Hf₃N₄Nb (Pm3̄m), neutral nitrogen monovacancy (next to 6 Hf), 32-atom supercell
functional: DFT-PBE
average outward displacement of the defect's nearest neighbors: 0.005 Å
maximum change in position of a host atom: 0.021 Å

AsH₂O₁₀PZn₄ (P1)
functional: DFT-PBEsol
ΔE_f: -1.6 eV/atom

AlIn₂N₃ (Cm)
functional: DFT-PBE
calculated E_g: 0.6 eV

GaP (R3̄m), (0001) slab, d_slab = 6.4 Å
functional: PBEsol+SOC
electron affinity χ: 3.3 eV
experiment: GaP (F-43m): electron affinity = 4 eV (300 K)